* K$_{3}$BP$_{2}$ [C2/c, No. 15], mobile electrons: HSE06 + spin-orbit coupling maximum PF/τ at 900 K 49 ×10¹⁰ W/(m K² s)
* Ti$_{2}$TaPd$_{9}$ [P4/mmm, No. 123]: r²SCAN + spin-orbit coupling MAE/V -0.44 MJ/m³, E$_{MCA}$ -0.25 meV per magnetic atom